Task: estimate the rev-vdW-DF2 result for Pb8SSe5Te2 (Pm) (remark: doubtful: the gap is so narrow that the bands may be inverted).
Answer: CBM effective mass 0.17 m_0